[HSE06] V_N near the SiO2/GaN interface on the polar faces of GaN, 0.7 Å into the GaN from interface 2 (N-face (000-1) GaN against SiO2), site bonded to 3 Ga + 1 Si (remark: one site in one model; the defect moves or rebonds away from this site; includes a wider rearrangement of the stack; this method missed its lab check): (+3/+1) charge transition level above the VBM of GaN = 1.27 eV, depth of the (+3/+1) level below the GaN conduction band minimum = 1.94 eV, ε(+3/+1) − E_VBM, a-SiO2 = 2.32 eV, CTL (+3/+1) depth below the a-SiO2 CBM = 5.15 eV
[HSE06] Ga vacancy near the HfO2/GaN(0001) interface, 4.2 Å into the GaN from interface 2 (N-face (000-1) GaN against HfO2), site bonded to 4 N (remark: one site in one model; a metastable level; the defect moves or rebonds away from this site; includes a wider rearrangement of the stack; this method missed its lab check): (+3/+2) charge transition level above the VBM of GaN = 1.66 eV, depth of the (+3/+2) level below the GaN conduction band minimum = 1.55 eV, ε(+3/+2) − E_VBM, a-HfO2 = 2.30 eV, CTL (+3/+2) depth below the a-HfO2 CBM = 3.25 eV, (+3/0) charge transition level above the VBM of GaN = 1.38 eV
[HISS] V_N with H added near the fully strained Al0.25Ga0.75N/GaN(0001) interface, 1.6 Å into the Al0.25Ga0.75N from interface 2, the N face, (000-1), of GaN against Al0.25Ga0.75N (remark: one site in one model; a metastable level in HSE06; the same calculation in HSE06 missed its lab check): (+1/0) charge transition level above the VBM of GaN = 2.48 eV
[r2SCAN] O interstitial defect near the Al2SiO5–GaN(0001) interface, 0.0 Å into the amorphous Al2SiO5 from interface 2, the N face, (000-1), of GaN against Al2SiO5, bonded to 1 Al + 3 Ga at charge +2, bonded to 1 Ga + 2 Si at charge -2 (remark: one site in one model; the same calculation in HSE06 missed its lab check): (0/-2) charge transition level above the VBM of GaN = 1.98 eV
[r2SCAN] near-interface N dangling bond with two Si back bonds for Si3N4 on polar-oriented GaN, interface 1 between GaN (Ga face, (0001)) and amorphous Si3N4, 5.4 Å into the Si3N4 (remark: one site in one model; the same calculation in HSE06 missed its lab check): (+1/0) charge transition level above the VBM of GaN = 0.81 eV, (0/-1) charge transition level above the VBM of GaN = 1.35 eV